Computed values

Compound  Symmetry  Method  Calculated direct band gap [eV]
SnPb2SSe2  P-3m1  HSE  0.442